When Zr2PTe2 (space group P-3m1) is calculated with DFT (PBEsol), the electron-phonon resistivity at 300 K is 50 μΩ cm.
We ran r2SCAN meta-GGA on Ni3Be2Si2 (space group R-3m) and found that its electron-phonon resistivity at 300 K is 7 μΩ cm.
We ran r2SCAN meta-GGA on CuAu-type LiBi and found that its electron-phonon resistivity at 300 K is 12 μΩ cm.
When AcPd3 (space group R-3m) is calculated with r2SCAN meta-GGA, the electron-phonon resistivity at 300 K is 46 μΩ cm.